HSEsol gives CaPbSe2 (space group P4/mmm) a computed bandgap of 1.01 eV.
MACE-MPA-0 (machine-learned potential) gives Sc2TiAlN (space group P4/mmm) a bulk modulus of 115 GPa.
DFT-r2SCAN predicts that TiCu2Sn (space group P4/mmm) (in the TiCu2Ge lattice) has a D(E) averaged from about 0.2 eV below to about 0.2 eV above EF of 0.602 states/eV per atom, a mean Fermi speed of 3.613 10⁵ m/s, a polarization-averaged intraband plasma energy of 4.462 eV, an unscreened plasma energy in the basal plane of 4.735 eV, an ωp ∥ c of 3.859 eV and a ⟨ρλ⟩ (orientational average) of 11.44 10⁻¹⁶ Ω m².
DFT-PBEsol gives Sr2Rh2GeSi (space group P4mm) a formation enthalpy of -0.76 eV per atom.